| Crystal | Symmetry | Method | Result |
|---|---|---|---|
| GeLa<sub>4</sub>PTe<sub>2</sub> | P2/m, #10 | WC | heat of formation -1.48 eV per atom |
| CuMgP | P4/nmm, #129 | r2SCAN | lattice parameter along the a axis 3.827 Å; c lattice constant 6.131 Å; calculated density 4.395 g cm⁻³; average nearest-neighbour interatomic distance 2.486 Å; average distance d<sub>avg</sub> from P to the 9 nearest atoms 2.596 Å |